Simulation summary

Task: estimate the LDA result for NbWTe4 (P-6m2) (remark: doubtful: the average over energy may be far from the value at the Fermi level itself, and can even change the other way).
Answer: density of electronic states g(E) within roughly 0.4 eV on either side of the Fermi level 0.477 states/eV per atom

Q: What does PBEsol give for a (110)-oriented monoclinic Th3B2C3 surface (P2/m) (5.2 Å slab)?
A: The mean nearest-neighbor separation is 1.970 Å, the vertical distance between the film's topmost and bottommost nuclei is 3.087 Å and the min. internuclear distance is 1.487 Å.

Q: What does r2SCAN+rVV10 give for orthorhombic CrAlO2Cl2 (Pmm2)?
A: The net magnetic moment μ is 0.50 μ_B/atom.

Q: What does LDA give for orthorhombic RhAg3 (Cmmm) (remark: doubtful: it includes the strain energy of another functional's geometry)?
A: The heat of formation is 0.18 eV/atom.

Task: estimate the PBEsol result for a neutral O vacancy (site 2 of 3) in SiO2 (Ima2) (36-atom cell, O-rich).
Answer: formation enthalpy 5.50 eV

Task: estimate the r2SCAN result for a (100)-oriented tetragonal Li2CaSiO4 surface (I-42m) (10.0 Å slab).
Answer: conduction band minimum below the vacuum level 2.69 eV

Task: estimate the PBEsol result for S at the N position in tetragonal TiN (I4/mmm) (biaxial ε_∥ = +0.75% on (001), doping level 1/16).
Answer: substitution energy 2.88 eV

Task: estimate the PBEsol result for neutral H at an interstitial site in hexagonal PbMg2S3O12 (P6_3/m) (36-atom cell, chemical potentials of the pure elements) (remark: doubtful: it includes the strain energy of another functional's geometry).
Answer: formation enthalpy 2.42 eV